Simulation summary

r2SCAN+rVV10 run on K-Ca-Yb-Bi compound K2CaYbBi2 (P-4m2) finished: mean electron mass = 0.40 electron masses
r2SCAN run on PdPt14Sb (palladium platinum antimonide) (Cmmm) finished: interband ε2 (3 eV) = 12, interband ε2 (5 eV) = 6.0
r2SCAN+U run on AlV3O6 (C2) finished: gap slope with pressure = -12.5 meV/GPa, calculated gap slope with log volume = 1.95 eV, log moment slope with log volume = 0.25, hydrostatic bulk modulus = 156 GPa
r2SCAN+rVV10 shifted to the HSE06 gap run on F2 H1 N1 O3 Xe1 (Pnma) finished: refractive index at long wavelengths = 1.67, electronic permittivity = 2.78, refractive index at 589 nm = 1.69, birefringence at long wavelengths = 0.358, birefringence at 589 nm = 0.384, Abbe number = 36
r2SCAN run on Sr-Sc-In compound Sr3ScIn4 (P4/mmm) finished: field gradient Vzz (Sc) = 1.97 ×10²¹ V/m², field gradient's asymmetry (Sc) = 0.00, quadrupole coupling size (Sc) = 10.5 MHz, highest NQR line (Sc) = 2.24 MHz
r2SCAN+rVV10 shifted to the HSE06 gap run on Cs2Na2TiTe4 (C222) finished: refractive index at 589 nm (along a) = 2.59, refractive index at 589 nm (along b) = 2.58, refractive index at 589 nm (along c) = 2.42
r2SCAN run on Ba5(AsO4)3Cl (P63/m) finished: electrons per atom (filled shells, O 2p) = 5.1, band centre from the valence band top (filled shells, O 2p) = -1.55 eV, electrons per atom (filled shells, Cl 3p) = 5.8, band centre from the valence band top (filled shells, Cl 3p) = -1.47 eV
r2SCAN run on Lu11Y5O24 (lutetium yttrium oxide) (C2) finished: distance to the next valence band = 0.01 eV
r2SCAN run on Nb5Cu4Ge4 (niobium copper germanide) (I4/m) finished: elastic constant (C11) = 274 GPa, elastic constant (C12) = 143 GPa, elastic constant (C13) = 130 GPa, elastic constant (C33) = 278 GPa, elastic constant (C44) = 114 GPa, elastic constant (C66) = 89.2 GPa
r2SCAN+rVV10 run on Na2BaPbBr6 (sodium barium lead bromide) (R3) finished: field gradient Vzz (Ba) = 4.55 ×10²¹ V/m², field gradient's asymmetry (Ba) = 0.00, quadrupole coupling size (Ba) = 25.9 MHz, highest NQR line (Ba) = 13.0 MHz, field gradient Vzz (Pb) = 1.74 ×10²¹ V/m², field gradient's asymmetry (Pb) = 0.00
r2SCAN run on Ba2Zn4In3Ge (barium zinc indium germanide) (P-4m2) finished: bulk modulus = 48 GPa
r2SCAN run on Sr3Re2O9 (R-3m) finished: interband ε2 (0.5 eV) = 12, interband ε2 (0.75 eV) = 7.5, interband ε2 (1 eV) = 7.9, interband ε2 (1.25 eV) = 9.7, interband ε2 (1.5 eV) = 1.1, interband ε2 (2 eV) = 0.00